Y6CoCu5 (space group Immm, orthorhombic), (001)-oriented surface, d_slab = 21.6 Å
functional: HSE06
calculated band gap: 0.00 eV

Mn2CoZn (space group F-43m, cubic), (110)-oriented surface, d_slab = 8.0 Å
functional: PBEsol
remark: doubtful
calculated band gap: 0.00 eV